First-principles data

crystal	space group	theory	atomic volume [Å³ per atom]
Rb2Eu2OTe2	I4/mmm	hybrid DFT (HSE06)	34.0
LaMn2C2 (lanthanum manganese carbide)	I4/mmm, No. 139	DFT (r2SCAN)	13.0